Simulation summary

## Sc3GeSe2 in C2/m
r2SCAN+rVV10 results
shear modulus: 58 GPa
modulus of elasticity in tension: 141 GPa

## C6O2F4 in P2_1/c, antimony substituting for fluorine (Sb_F)
the study of a defect (r2SCAN+rVV10, against HSE06's band edges) results
ΔH_f of the defect at E_F = E_VBM + E_g/2 in its most favorable growth limit: 3.24 eV

## CaMgSi in Pnma, (102) surface
DFT (PBEsol) results
surface energy σ: 0.98 J/m²

## Bi4Zn3Sb2 in P-1
r2SCAN+rVV10 results
shear modulus: 19 GPa
modulus of elasticity in tension: 49 GPa

## MgFeTiP3O12(11-26) slab in R3c
r2SCAN+U results
remark: perhaps lowered by a distortion
surface energy σ: 0.82 J/m²

## hcp Ag(0001) slab
RPA, on RPBE's structures results
E_ads^RPA(CO): 0.04 eV

## SnSr6O8 in Fm-3m
HSE06 hybrid DFT results
calculated electronic band gap: 3.97 eV

## AlGaTi2 in P4/mmm
r2SCAN meta-GGA results
shear modulus: 80 GPa
modulus of elasticity in tension: 198 GPa

## Sn6InTe8 in R-3
r2SCAN+rVV10 results
calculated electronic band gap: 0.00 eV

## C6H5ON2Cl in P21/c
HSE06 hybrid DFT results
calculated smallest direct band-gap energy E_g,dir: 4.93 eV

## Bi6SbO12 in R-3, neutral vacancy on the oxygen sublattice (V_O), O-rich chemical potentials
DFT (PBEsol) results
formation enthalpy: 0.10 eV

## Cu3Zr4(107) slab in I4/mmm
r2SCAN meta-GGA results
surface energy σ: 1.70 J/m²

## Fe6SiB2(112) slab in Immm
r2SCAN meta-GGA results
surface energy σ: 2.31 J/m²

## GaPd5As in P4/mmm
r2SCAN meta-GGA results
incompressibility: 169 GPa

## Y4ThN5 in C2/m
r2SCAN meta-GGA results
weighted surface energy of the Wulff shape: 1.124 J/m²
ECS flatness: 1
elongation of the Wulff shape: 1.05
Wadell sphericity of the Wulff polyhedron: 0.81
formation energy of a 5 nm nanoparticle: -1.755 eV atom⁻¹

## RuCa2K3O6 in C2/m
r2SCAN meta-GGA results
atomic volume: 14.6 A^3/atom

## C8O4Se2(111) slab in Pnnm
r2SCAN+rVV10 results
surface energy σ: 0.17 J/m²

## InZnSbTe(01-18) slab in R3m
r2SCAN+rVV10 results
surface energy σ: 0.47 J/m²

## Sc6Se5 in C2/m, (10-1) surface
r2SCAN meta-GGA results
surface energy σ: 0.45 J/m²

## HgNa4Se3 in Cc
r2SCAN+rVV10 results
incompressibility: 21 GPa

## Er3As2Te(10-13) slab in P-3m1
r2SCAN+rVV10 results
surface energy σ: 1.00 J/m²

## white tin (Sn), (101) surface plane
r2SCAN+rVV10 results
surface energy σ: 0.64 J/m²
measured: Sn (I41/amd): mean surface energy 0.68 J/m² (solid at melting point)

## AlTaO4 in C2/m
HSEsol results
calculated electronic band gap: 5.78 eV

## TiZr3N4 in R-3m, carbon interstitial (C_i)
r2SCAN meta-GGA results
E_b of one added C atom: -3.49 eV
relaxation volume of one C interstitial: 11.3 Å^3
M_tot(host cell + one C atom) − M_tot(host cell): 0.00 μB